[HISS] As dangling bond (backed by two Ga) with Se in place of the As near the interface of Al2O3 on As-terminated GaAs(001), 0.7 Å into the GaAs from interface 1, the upper As-terminated (001) face of GaAs against Al2O3 (remark: one site in one model; a metastable level in HSE06; the carrier is trapped on other atoms nearby; the same calculation in HSE06 missed its lab check): Et − Ev (+2/+1), GaAs = 0.04 eV, Et − Ev (+1/0), GaAs = 0.06 eV
[HISS] As vacancy near the interface of pseudomorphic In0.5Ga0.5P on GaAs(001), 2.1 Å into the GaAs from interface 1, at a site bonded to 4 Ga (remark: one site in one model; the same calculation in HSE06 missed its lab check): Et − Ev (+3/+1), GaAs = 0.15 eV, Et − Ev (+1/-1), GaAs = 1.01 eV